r²SCAN molecular dynamics run on non-crystalline HfO2 bearing 6.7 OH nm⁻², then with Br in place of OH at 6.7 nm⁻², recoil ejection of HfBr3 from the surface, collective outward surface-normal recoil of 10.58 eV on HfBr3 with its co-shared ligands, 2 Hf-O and 1 Br-Hf substrate bonds, Hf 2.07 Å below the highest atom, 1.19 nm² cell, 0 K, one trajectory (remark: a learned potential made the glass) finished: potential energy change at 26.04 fs = 1.39 eV, potential energy change at 50.04 fs = 2.63 eV, potential energy change at 80.04 fs = 3.91 eV, potential energy change at 113.04 fs = 4.98 eV, potential energy change at 149.04 fs = 5.67 eV, potential energy change at 191.04 fs = 6.57 eV
HSE06 (partly with r²SCAN force constants) + T-matrix run on gallium phosphide (GaP), interstitial oxygen (O(i)), electrically neutral (remark: not checked against measurements; rough, as an atom is too loosely held to be harmonic) finished: minimum resonant phonon-scattering frequency, sharp or broad, from the phase shifts δ(ω) = 1.4 THz
r²SCAN ΔSCF on r²SCAN+rVV10 geometries run on adsorbate-free 4H-SiC(11-20) surface, Zn atom (in C2H5Zn; bonded to C, and to 2 C and 2 Si of the surface) of reacted ZnEt2 (split into C2H5Zn (on C and Si) and C2H5 (on Si)), θ = 0.93 nm⁻² (remark: its lab check passed, but had no case like this; its calibration, in a metal, may not carry over; other products may be lower) finished: E_B(Zn 2p3/2) (adsorbate-free surface E_vac = 0, calibrated to one experimental line) = 1027.68 eV
PW6B95-D3(BJ)//ωB97X-D3(BJ) run on the gas-phase insertion PtCl2(CO)2 + SiHCl → Pt(SiHCl2)Cl(CO)2 (remark: the same calculation in ωB97M-V missed its lab check on transition metals' reaction enthalpies) finished: reaction enthalpy ΔH_r (298 K) = -311.4 kJ mol⁻¹
HSE06 at r²SCAN's lattice run on gallium nitride (GaN), lithium-indium pair (Li(Ga)–In(Ga)), charge -2, Cs symmetry, local vibrational mode: the 2nd highest of 9, mostly of atoms other than the defect's Li (remark: may lie within the host's longitudinal optical band) finished: harmonic frequency = 763 cm⁻¹
r2SCAN run on V_O containing one H in amorphous In_3Al_1Zn_2O_x, charge: +1, H–In bonds: 1.73 Å and 2.04 Å, nearest O to H: 2.54 Å (remark: a learned potential made the glass; this method's wavenumbers just missed their lab check) finished: largest harmonic wavenumber of the hydrogen vibrations = 1882 cm⁻¹, Bader charge on H = -0.41 e
optB88-vdW//rev-vdW-DF2 run on reaction Ni(acac)2* → Ni(CH3C(O)CHC(CH2)O)(acac)* + H* on Ni/Si-terminated NiSi(111) precovered with 7.8 Ni per nm², 1.54 nm² cell, acac: acetylacetonate (remark: the same calculation in rev-vdW-DF2 missed its lab check on clean surfaces' barriers) finished: E_a from the adsorbed reactant = 1.08 eV, E_a,app (from the gas-phase reactant) = -1.91 eV
r²SCAN+rVV10 run on RuCp2 adsorbed on AlN(10-10), with one OH on each top Al and one H on each top N, coverage 1.08 per nm², intact (remark: the surface is metastable, as it has a lower form) finished: net QTAIM charge of the adsorbate = 0.01 e, E_vac(after adsorption) − E_vac(before adsorption) = -0.30 eV
HSE06 on r²SCAN geometries run on amorphous In-Ga-Zn oxide (In:Ga:Zn = 1:4:1), O atom (bonded to 3 Ga at 1.86 to 1.95 Å), defect-free, quenched sample 4 (remark: such values missed their lab check; a learned potential made the glass) finished: C_Q(¹⁷O) = 4.35 MHz
HSE06 run on rutile SnO2, nitrogen-for-oxygen substitution (N(O)), spin magnetic moments of 2 and 1 μB in charge states +1 and 0, respectively (remark: one charge is never the lowest (negative U); from an extrapolated curve; such barriers missed their lab check, and real ones can be far lower) finished: height of the crossing point above the initial-state minimum in the configuration coordinate diagram, electron capture at q = +1 = 0.22 eV, Marcus-theory energy barrier to electron capture, initial charge +1 = 0.45 eV, ΔE_b for h⁺ capture (Marcus), initial charge state 0 = 0.14 eV
ωB97M-V/SMD//B3LYP-D4 run on Ge–O bond cleavage in GeH(SiH3)2-OH (a cluster model of SiGe) by HF in aqueous solution, 3 extra explicit H2O, [etchant] = 1 M, associative pathway (remark: this method missed its lab check; no saddle was found, so a constrained structure stands in for it) finished: relative electronic energy of TS2 (Ge-O scission, separated reactants as zero) = -39.1 kJ mol⁻¹
ωB97M-V//r²SCAN+rVV10 run on GaF3(01-12) at its fivefold site, reaction Ga* + F* + SiBr4(g) → GaBr* + SiFBr3(g) at a top Ga atom (originally bonded to 5 F), 2.01 nm² supercell (remark: not checked against measurements; a state may be metastable) finished: ligand-uptake reaction energy = -0.79 eV
PBEsol with a finer k-mesh on r²SCAN+rVV10 geometries run on polar Pca2_1 Hf0.5Zr0.5O2(001) slab between the (110) faces of two tungsten electrodes shorted together, sharp-interface monodomain model, 10 cation planes, ordered alloy supercell, W (bcc, Im-3m) strained to the film's in-plane cell, cubic fluorite reference for P (remark: the same calculation in r2SCAN+rVV10 missed its lab check; includes any change in the interface's bonding) finished: change in electron Schottky barrier height on polarization reversal (P away from minus toward the electrode) = -0.44 eV
PBE0-D3(BJ)/SMD//B3LYP-D4 run on aqueous-phase Si–O bond scission in the SiO2 cluster model Si(OSiH3)2(OH)-OH by HO2⁻ without O–O cleavage in the anion, 3 extra explicit H2O, [etchant] = 1 M, associative pathway (remark: this method missed its lab check; in ωB97M-V/SMD it lies below a neighboring minimum, so is no barrier from that side) finished: Gibbs free energy of the second transition state (H transfer) relative to the separated reactants at 25 °C = 41.7 kJ mol⁻¹
rev-vdW-DF2 run on a-SiO2 with 4.1 surface OH sites per nm², band of the bend of OH bonded to Si (mixed with the motion of the slab's own bonds; the 3rd highest in wavenumber of 3 such; one mode per cell) at the reacting site before the step O-H* + Si(nPr)(OMe)3 → O-Si(OMe)3* + C3H8, 1.5 nm² surface cell (remark: such values missed their lab check in r2SCAN+rVV10; one small patch, and a learned potential made the glass; less sure, as it couples to atoms that were held) finished: harmonic vibrational frequency = 818 cm⁻¹
r²SCAN on r²SCAN+rVV10 geometries run on bare β-Si3N4(10-10), N atom (in C6H17HfN3; bonded to 2 C and Hf; one of 2 alike) of reacted Hf(NMe2)4 (split into C6H17HfN3 (on N and Si), H (on N) and C2H6N (on Si)), coverage 0.76 per nm² (remark: other products may be lower) finished: Bader charge on N in the ground state = -1.29 e, net Bader charge of the core-ionized nitrogen atom, core-hole charge included = -1.21 e, increase in the adsorbate's Bader electron population with the core hole (an overestimate of the charge transfer) = 0.30, max–min spread in initial-state N 1s chemical shifts among like atoms = 0.27 eV